First-principles data

Ru₂RhCo₄ [Cm, no. 8] by SevenNet-0 (machine-learned potential) → volume 12 Å3/atom
tavorite LiCoSO₄F, Mn-for-Co substitution (Mn_Co) (site 1 of 2), substituted fraction x = 1/4 by PBEsol+DMFT → largest local d moment surviving at long times in the paramagnet 4.871 μ_B, maximum equal-time d-shell moment 4.883 μ_B